Task: estimate the r²SCAN result for a Ga atom (bonded to 5 O; 3.83 Å from the defect) at interstitial H (charge -1; as a hydroxyl; nearest metals Zn at 2.5 Å, Ga at 2.5 Å, Zn at 2.6 Å, Ga at 2.8 Å and Ga at 3.0 Å) in amorphous gallium-zinc oxide (5:1 Ga:Zn) (remark: such values missed their lab check; a learned potential made the glass; metals trap two of the electrons).
Answer: quadrupole coupling C_Q of ⁷¹Ga 26.7 MHz and field-gradient asymmetry η 0.83

Q: What does r²SCAN give for a Ga atom (bonded to 4 O at 1.84 to 1.89 Å) in amorphous In-Ga-Zn oxide (In:Ga:Zn = 1:4:1) (defect-free, quenched sample 5) (remark: such values missed their lab check; a learned potential made the glass)?
A: The quadrupole coupling C_Q of ⁷¹Ga is -12.5 MHz and the field-gradient asymmetry η is 0.47.